crystal, symmetry, system, functional, remark, result
adsorbate-free W (110) facet, -, "N atom (bonded to 2 C and Hf, and to W of the surface; one of 3 alike) of intact adsorbed Hf(NEtMe)4, surface coverage 0.67 nm⁻²", PBEsol ΔSCF on r²SCAN+rVV10 geometries, not checked against measurements, "core-level N 1s binding-energy shift (relative to N bonded to 2 C and Hf in gaseous Hf(NEtMe)4, after adding the adsorbate-free surface's work function) 0.79 eV"
Si₂H₆* dissociating to SiH₃SiH₂* + H* on Ni/Si-terminated NiSi(111) at 1.9 Me-amd/nm², -, "1.54 nm² cell, Me-amd: N,N'-dimethylacetamidinate", rev-vdW-DF2, "the layer rearranges into a higher form than its reference, and a lower one may exist; the search may have missed a lower arrangement of the layer; getting through the layer probably has a higher barrier", "Si-H bond length in the transition state (breaking bond) 1.94 Å; absolute value of the transition-state imaginary frequency, frozen slab 411 cm⁻¹; Bader charge on the adsorbate in the transition state (net) -0.14 e; zero-point energy correction to the forward activation energy -0.07 eV"
Ti₂N, No. 136, "anti-rutile-type structure, in tension along [001], other stresses relaxed", r2SCAN meta-GGA, -, E (small strain) 418 GPa
hafnon (HfSiO₄), -, "H-La pair (Hᵢ–La_Hf), charge +1, spin 1/2, about C1 symmetry, nucleus: O with 1 Si at 1.65 Å and 1 Hf at 2.08 Å, with the most spin", HSE06 hybrid DFT, the defect's images may have set the spin's place, p-orbital spin population in the atom's PAW sphere 0.468 electrons
alpha-quartz SiO₂, No. 154, "Zr-Mg pair (Zr_Si–Mg_Si), charge -2, atom: O with 1 Zr at 1.84 Å and 1 Mg at 1.92 Å, 1.8 Å from the defect", PBEsol ΔSCF on r²SCAN geometries, such values missed their lab check, O 1s binding energy shift with respect to the pristine bulk -4.74 eV
ferroelectric orthorhombic HfO₂, -, "Si-Al pair (Si_Hf–Al_Hf), charge 0, spin 1/2, about C1 symmetry, nucleus: O with 1 Si at 1.66 Å and 2 Hf at 2.19 to 2.34 Å, 2.57 Å from the atom with the most spin", r²SCAN on HSE06 geometries, "a lower, rearranged state exists; the electron may be partly the host's own; in a test radical the isotropic part was over 25% off the all-electron value", a_iso(¹⁷O) -19.0 MHz; anisotropic ¹⁷O hyperfine coupling constant b (A∥ = a + 2b) -12.7 MHz
reduced-density amorphous InGaZnO₄ (ρ = 5.53 g cm⁻³), -, "O atom (neighbours Ga at 2.00 Å (which has 5 O), In at 2.11 Å (4 O), Zn at 2.14 Å (4 O), In at 2.26 Å (5 O); 2.76 Å from the defect) at an O vacancy (charge +2; the missing O was bonded to 2 In, 1 Ga and 1 Zn; nearest metals Ga at 2.0 Å, Zn at 2.0 Å, In at 2.2 Å, In at 2.7 Å and In at 2.8 Å)", r²SCAN with a full core hole, such values missed their lab check; a learned potential made the glass, O K-edge onset energy relative to that of the same atom in the defect-free cell 0.25 eV; centre-of-gravity shift of the O K-edge absorption spectrum with respect to the same atom in the defect-free cell -0.15 eV
bilayer of MoSiGeN4 (N-Si-N-Mo-N-Ge-N from the bottom) in AbBcBbA CbBaBbC stacking, -, "site letters run upward through the stack, cations lowercase and anions uppercase", HSE06-D3(BJ) on r²SCAN+rVV10 geometries, "not checked against measurements; sensitive to the layer spacing, which this method didn't relax", ΔE vs. AbBcBbA BaAcAaB stacking 58.80 meV per unit cell
an extra Rh atom in hydrogenated amorphous carbon (a-C:H) with 36% H, -, Fermi level at mid-gap, r²SCAN+rVV10 on r²SCAN geometries, not checked against measurements; the glass is a bond-switching model, q of the most stable charge state 0.00 e
zinc-blende GaAs, F-43m, "Si on As's site next to Te on As's site, charge 0, Cs symmetry, local vibrational mode: the 2nd highest of 3", r2SCAN meta-GGA, -, harmonic vibrational frequency shift on substituting ³⁰Si for the defect's ²⁸Si -10.6 cm⁻¹
β-Si3N4(0001) with 6.0 NH2 and 6.0 NH per nm², -, "etch step (*N)2(*NH)SiF + HF(g) + H2O(g) → (*N)2SiF2···*NH2 + H2O(g) (HF adding across the Si-N back bond (to *NH), with H2O as the proton's relay; biaxially strained by -4%), 1.38 nm² cell", r²SCAN+rVV10, -, vacuum-aligned HOMO level of the starting slab -4.30 eV; lowest unoccupied level of the slab relative to the vacuum level before reaction -0.59 eV
"In-site-doped InN (P63mc, [Sn]/([Sn]+[In]) = 6.25%, N_Sn = 2.0×10²¹ cm⁻³)", -, "periodically repeated neutral dopants, lattice constants fixed at the undoped r2SCAN values, no SOC", LAK on r²SCAN geometries, not checked against measurements, E_F − E_C 2.023 eV
Rh(acac)(cod) adsorbed on Rh(211) precovered with 5.6 Al per nm², -, "1.78 nm² cell, acac: acetylacetonate, cod: 1,5-cyclooctadiene", rev-vdW-DF2, it may split as it lands, nearest surface Al distance from adsorbate Rh 2.68 Å; shortest Rh-Rh bond length at the adsorbate/surface interface 2.80 Å; nearest surface Al distance from adsorbate O 1.87 Å; nearest surface Rh distance from adsorbate C 2.19 Å; maximum C–C bond distance in the adsorbate 1.54 Å; Rh–O bond length in the adsorbate 2.28 Å
4H-SiC, -, "Zn replacing Si (Zn_Si), Si(h) site, total magnetization 1 μ_B (q = -1) and 0 μ_B (q = -2)", r2SCAN meta-GGA, such values missed their lab check, "E_rel (q = -1, from the q = -2 geometry) 0.22 eV; dimensionless Huang–Rhys coupling constant S for the defect relaxing in charge state -1 from its charge -2 geometry 3.7; effective vibrational energy ħΩ of the charge -1 state along the -1/-2 configuration coordinate 46 meV; E_rel (q = -2, from the q = -1 geometry) 0.31 eV; dimensionless Huang–Rhys coupling constant S for the defect relaxing in charge state -2 from its charge -1 geometry 4.8; effective vibrational energy ħΩ of the charge -2 state along the -1/-2 configuration coordinate 55 meV"
Mo, No. 229, "N-N pair (interstitial N), 108-site cell, pair separation 3.07 Å, 2 common host neighbours, 6 Mo neighbours for each N", r2SCAN meta-GGA, -, relaxation volume difference ΔΩ_rel (pair minus sum of isolated defects) -0.4 Å^3; largest shift in position of any host atom 0.37 Å; QTAIM atomic charge q(N) -1.51 e; closest N-Mo contact 1.95 Å
reactant complex of the gas-phase ligand exchange Ni(tmeda)Cl2 + AlI3 → Ni(tmeda)ClI + AlClI2, -, triplet; tmeda: tetramethylethylenediamine, PBE0-D3(BJ)//ωB97X-D3(BJ), not checked against measurements, enthalpy change from the free reactants at 298 K -127.5 kJ mol⁻¹
AlBr₂Cl on the Al-terminated (110) surface of D0₂₃ ZrAl₃, -, -, detailed balance with unit sticking on RPBE//rev-vdW-DF2, the same calculation in rev-vdW-DF2 missed its lab check on binding energies, log10 of the rate constant for desorption in s⁻¹ at 200 °C 2.7; log10 of the rate constant for desorption in s⁻¹ at 300 °C 5.2; log10 of the rate constant for desorption in s⁻¹ at 400 °C 6.9
SiCl₃–H bond-breaking step SiHCl₃* → SiCl₃* + H* on Si-terminated t-MoSi₂(112) with 8.1 CO nm⁻² preadsorbed, -, surface cell area 1.24 nm², RPBE//rev-vdW-DF2, "the layer has a lower arrangement that the search missed; the surface itself rearranges; counts from the reactant's rearranged layer; the top may be too high, as its layer is in a higher form than the reactant's; may include a further rebuilding of the surface; only an estimate, as no saddle converged", "TS energy shift, covered minus clean surface, gas-referenced 0.05 eV"
"gaseous 1,3-C4F6", -, "name: hexafluoro-1,3-butadiene", G0W0@ωB97X-D3(BJ)//ωB97X-D3(BJ), -, "binding energy of occupied level 1, counted from the highest, with levels of like energy grouped 10.2 eV; binding energy of occupied level 2, counted from the highest, with levels of like energy grouped 11.4 eV; binding energy of occupied level 3, counted from the highest, with levels of like energy grouped 14.7 eV; binding energy of occupied level 4, counted from the highest, with levels of like energy grouped 16.0 eV; binding energy of occupied level 5, counted from the highest, with levels of like energy grouped 16.5 eV; binding energy of occupied level 6, counted from the highest, with levels of like energy grouped 16.9 eV"
perovskite SrZrO3 with 1 Al for Zr and 1 Nb for Zr in 8 formula units, -, "lowest arrangement found, stress-free, space group P-1, pseudocubic axes a ≤ b ≤ c, single domain at 0 K and fixed strain", r²SCAN+rVV10 with PBEsol's Born charges and ε∞, not checked against measurements, effective k value along b over ±1 MV/cm 47.3; induced polarisation along the b axis at 1 MV/cm 4.10 μC cm⁻²; stored energy density U under an electric field of 1 MV/cm along b 2.04 J/cm³
TaP, No. 109, "free-standing 1.83 nm thick (100) film, 11 atomic layers thick, [010] transport direction, T = 300 K", r2SCAN meta-GGA, "not checked against measurements; magnetic here, unlike the bulk, perhaps spuriously; functionals differ widely on its moments; very sensitive to the Fermi level", Sharvin conductance per unit width with E_F shifted by -0.2 eV 6.66 G₀/nm; Sharvin conductance per unit width with E_F shifted by -0.1 eV 5.76 G₀/nm; Sharvin conductance per unit width with E_F shifted by +0.1 eV 3.54 G₀/nm; Sharvin conductance per unit width with E_F shifted by +0.2 eV 4.16 G₀/nm
amorphous In-Ga-Zn oxide (In:Ga:Zn = 1:4:1), -, "Ga atom (bonded to 4 O at 1.78 to 1.90 Å), defect-free, quenched sample 4", r²SCAN with semicore states, "such values missed their lab check; a learned potential made the glass; the sign means little, as η is near 1", C_Q(⁷¹Ga) -24.8 MHz
"Ge(100)-(2×1), with one H on each dimer atom", -, "band of the symmetric Hf-N stretch of N bonded to two C and Hf (mixed with the rock of CH3 bonded to N; symmetric N-C stretch of CH3 bonded to N; one mode per cell) at the reacting site after the step Ge-H* + Hf(NMe2)4 → Ge-Hf(NMe2)3* + HNMe2, 1.3 nm² cell", rev-vdW-DF2, not checked against measurements; the product may have lower forms, IR intensity per cell from the dynamic dipole normal to the surface 2.3 km/mol
the gas-phase ligand exchange Ni(dmap)2 + Si2H6 → NiH(dmap) + CH3N(CH3)CH2CH(CH3)OSiH2SiH3, -, dmap: 1-dimethylamino-2-propoxide, r²SCAN-D4//ωB97X-D3(BJ), not checked against measurements, "TS enthalpy at 298 K vs. separated reactants (triplet path, step 2 of 2) 12.6 kJ mol⁻¹"
adsorbate-free Ru (0001) facet, -, "Cl atom (bonded to 3 Ru of the surface) of the adsorbed product of the step SiCl4 → SiCl3* + Cl*, surface coverage 0.99 nm⁻²", r²SCAN on r²SCAN+rVV10 geometries, the product may have lower forms, "ground-state partial charge on Cl from Bader analysis -0.46 e; Cl Bader charge (core-hole state, incl. hole charge) -0.02 e; Bader electrons gained by the adsorbate upon core-hole creation (overestimates the charge transfer) 0.62"
carbon-doped oxide (SiCOH) with one CH3 per Si (amorphous Si₂₂C₂₂O₃₃H₆₆ model), -, "reaction Si-O + H2S → Si-SH + H-O of one molecule with one Si-O bond, attack at the Si of one SiO3C1 unit, 1.64 Å bond picked for low saddle-point energy, leaving O shared by 2 Si with a bridging angle of 127°", r²SCAN+rVV10, this method missed its lab check on reaction energies; the glass is a bond-switching model, "energy of reaction from the separated gas molecule and glass, negative when energetically favored 0.51 eV"
F replacing a dangling-bond O with a single Si back bond near the interface between amorphous SiO₂ and monolayer MoS₂, -, "d_int = 1.5 Å (in a-SiO₂, from interface #1)", r²SCAN+rVV10, one site in one model; shallow levels aren't counted, equilibrium defect charge for any Fermi-level position within the band gap of monolayer MoS₂ 0.00 e
methyl-terminated OSG (SiCOH) with Me/Si ≈ 0.33 (Si₃₀C₁₀O₅₅H₃₀ cell), -, "reaction Si-O + CH3OH → Si-OCH3 + H-O of one molecule with one Si-O bond, attack on the Si of an SiO4 unit at one 1.63 Å bond chosen for a low saddle point, leaving O shared by 2 Si with a bridging angle of 126°", PBE0-D3(BJ) on r²SCAN+rVV10 geometries, the same calculation in r2SCAN+rVV10 missed its lab check on reaction energies; the glass is a bond-switching model, "energy of reaction from the separated gas molecule and glass, negative when energetically favored -0.30 eV"
Si, -, "S-Ga pair (S_Si–Ga_Si), net magnetization 0 μB (q = +1), 1 μB (q = 0)", HSE06 hybrid DFT, "such barriers missed their lab check, and real ones can be far lower", "non-radiative electron-capture barrier by Marcus theory, starting from charge state +1 0.11 eV"
monoclinic ZrO₂, No. 14, "Hg replacing Zr (Hg_Zr), q = -1, S = 1/2, approximately C1 symmetry", DD-PBE0 on HSE06 geometries, this charge is never the stable one, integrated spin density summed over all Hg sites 0.20 electrons; integrated spin density summed over all O sites 0.82 electrons; integrated spin density summed over all Zr sites -0.01 electrons
amorphous indium-zinc oxide (1:2 In:Zn), -, "Zn atom (bonded to 4 O at 1.93 to 2.03 Å), sample 6, generated by quenching, no defect introduced", LAK on r²SCAN geometries, such values missed their lab check; a learned potential made the glass, ⁶⁷Zn NQCC (C_Q) 17.7 MHz
a 2-atom Nb cluster on bare RuAl(110), -, lowest flat-lying form, DFT (PBEsol), -, "shortest Nb-Nb distance in the cluster 3.29 Å; distance to the nearest surface Ru atom 2.25 Å; Bader net charge on the supported cluster (positive = electron-deficient) 0.60 e; net Hirshfeld spin moment of the cluster 0.0 μB; binding energy of the cluster to the surface, relative to the free cluster in the same frozen geometry (positive if bound) 12.39 eV"